First-principles data

Cs2InP (Amm2) by revTPSS => electron effective mass 0.81 m_e